First-principles data

Crystal  Symmetry  Method  Result
As8SeS5  P1  r2SCAN+rVV10  E_form -0.11 eV/atom
Ga2Pt3Si4  C2/m  r2SCAN  calculated band gap 0.00 eV
Be3Zn4CdSe8  P1  r2SCAN  cell volume per atom 21.2 A^3/atom
InCdSrNaS4  P2/m  r2SCAN+rVV10  cell volume per atom 22.2 A^3/atom